ωB97M-V/SMD//B3LYP-D4 gives the oxidation of the Si–Ge bond in Si(OSiH₃)(GeH₃)₂-GeH₃ (a cluster model of SiGe beneath its native oxide) by HO₂⁻ in aqueous solution (explicit solvation by 3 extra waters, 1 molar etchant, oxidation in more than one elementary step) (remark: this method missed its lab check) an electronic energy of the reactant complex relative to the separated reactants of -33.0 kJ/mol, an electronic energy of the intermediate relative to the separated reactants (adduct) of -68.6 kJ/mol, an electronic energy of the second transition state relative to the separated reactants (Ge-O forms, Si-Ge breaks, O-O breaks and H transfer) of -44.0 kJ/mol and an electronic energy of the product complex relative to the separated reactants of -511.7 kJ/mol.

ωB97M-V/SMD//B3LYP-D4 gives the aqueous cleavage of the Ge-O bond of Ge(OH)F2-OGe(OH)3 (a cluster model of GeO2) by HCl (3 further explicit waters, etchant at 1 mol/L, its parts already together, associative path) (remark: this method missed its lab check) an electronic energy of the reactant complex relative to the separated reactants of -61.3 kJ/mol, an electronic energy of the first transition state relative to the separated reactants (Ge-Cl forms) of -52.5 kJ/mol, an electronic energy of the first intermediate relative to the separated reactants (adduct) of -89.1 kJ/mol, an electronic energy of the second transition state relative to the separated reactants (Ge-O forms and H transfer) of -56.7 kJ/mol, an electronic energy of the second intermediate relative to the separated reactants (adduct) of -87.1 kJ/mol and an electronic energy of the third transition state relative to the separated reactants (2 H transfers) of -59.0 kJ/mol.

ωB97M-V/SMD//B3LYP-D4 gives the wet-etch step in which aqueous F⁻ breaks the Si-O bond of the SiO₂ cluster model Si(OSiH₃)(OH)₂-OH (associative pathway, 3 additional explicit waters, etchant concentration 1 mol/L) (remark: this method missed its lab check) an electronic energy of the reactant complex relative to the separated reactants of -64.5 kJ/mol, an electronic energy of the first transition state relative to the separated reactants (Si-F forms) of -33.9 kJ/mol, an electronic energy of the intermediate relative to the separated reactants (adduct) of -61.2 kJ/mol, an electronic energy of the second transition state relative to the separated reactants (Si-O breaks and 2 H transfers) of -0.4 kJ/mol and an electronic energy of the product complex relative to the separated reactants of -51.6 kJ/mol.

ωB97M-V/SMD//B3LYP-D4 predicts that the Si-C bond-breaking step in wet etching of low-k SiCOH (modeled by the Si(CH₃)₃-CH₃ cluster) by HF in water (direct mechanism with no adduct intermediate, 3 additional explicit waters, etchant concentration 1 mol/L) (remark: this method missed its lab check) has an electronic energy of the reactant complex relative to the separated reactants of -18.1 kJ/mol, an electronic energy of the first transition state relative to the separated reactants (H transfer) of 119.5 kJ/mol, an electronic energy of the intermediate relative to the separated reactants (with the bond whole) of 112.6 kJ/mol, an electronic energy of the second transition state relative to the separated reactants (Si-F forms and Si-C breaks) of 117.3 kJ/mol and an electronic energy of the product complex relative to the separated reactants of -127.5 kJ/mol.

ωB97M-V/SMD//B3LYP-D4 gives the wet-etch step in which aqueous F⁻ breaks the Si-Ge bond of the SiGe cluster model SiH₂F-GeH₃ (associative pathway, 3 additional explicit waters, etchant concentration 1 mol/L) (remark: this method missed its lab check) an electronic energy of the reactant complex relative to the separated reactants of -19.4 kJ/mol, an electronic energy of the first intermediate relative to the separated reactants (adduct) of -69.1 kJ/mol, an electronic energy of the second transition state relative to the separated reactants (Si-O forms) of -26.6 kJ/mol, an electronic energy of the second intermediate relative to the separated reactants (adduct) of -29.2 kJ/mol, an electronic energy of the third transition state relative to the separated reactants (Si-Ge breaks) of -24.6 kJ/mol and an electronic energy of the third intermediate relative to the separated reactants (with the bond broken and a new group on the center) of -42.5 kJ/mol.

ωB97M-V/SMD//B3LYP-D4 predicts that aqueous-phase HF₂⁻ attack cleaving the Ge–N linkage of the Ge(OH)₃-NH₂ cluster representing an oxidized germanium nitride surface (associative pathway, 3 additional explicit waters, etchant concentration 1 mol/L) (remark: this method missed its lab check) has an electronic energy of the reactant complex relative to the separated reactants of -64.8 kJ/mol, an electronic energy of the first transition state relative to the separated reactants (Ge-F forms) of -53.9 kJ/mol, an electronic energy of the first intermediate relative to the separated reactants (adduct) of -109.4 kJ/mol, an electronic energy of the second transition state relative to the separated reactants (Ge-F forms) of -77.3 kJ/mol, an electronic energy of the second intermediate relative to the separated reactants (adduct) of -111.8 kJ/mol and an electronic energy of the third transition state relative to the separated reactants (Ge-N breaks) of -78.0 kJ/mol.

ωB97M-V/SMD//B3LYP-D4 gives HF-mediated Sn–O bond scission in the SnO₂ model cluster Sn(OH)₃-OSn(OH)₃ in water (4 additional explicit water molecules, 1 M etchant, pathway in which the metal first binds the incoming group) (remark: this method missed its lab check; includes the metal's uptake of water; the metal may hold too few waters; forms with a further bridge, which can be much lower, were left out) an electronic energy of the reactant complex relative to the separated reactants of -187.7 kJ/mol, an electronic energy of the first transition state relative to the separated reactants (Sn-F forms and H transfer) of -147.1 kJ/mol, an electronic energy of the intermediate relative to the separated reactants (with the bond whole and a new group other than water on the metal) of -218.1 kJ/mol, an electronic energy of the second transition state relative to the separated reactants (Sn-O breaks) of -167.5 kJ/mol and an electronic energy of the product complex relative to the separated reactants of -171.3 kJ/mol.

ωB97M-V/SMD//B3LYP-D4 gives the aqueous cleavage of the Si-H bond of SiH(SiH3)2-H (a cluster model of silicon) by OH⁻ with N(CH3)4⁺ (3 further explicit waters, etchant at 1 mol/L, its parts already together, associative path) (remark: this method missed its lab check) an electronic energy of the reactant complex relative to the separated reactants of -22.8 kJ/mol, an electronic energy of the first transition state relative to the separated reactants (Si-O forms) of -19.5 kJ/mol, an electronic energy of the first intermediate relative to the separated reactants (adduct) of -35.6 kJ/mol, an electronic energy of the second intermediate relative to the separated reactants (with the bond broken and a new group on the center) of 5.9 kJ/mol, an electronic energy of the third transition state relative to the separated reactants (H transfer) of 8.2 kJ/mol and an electronic energy of the product complex relative to the separated reactants of -94.4 kJ/mol.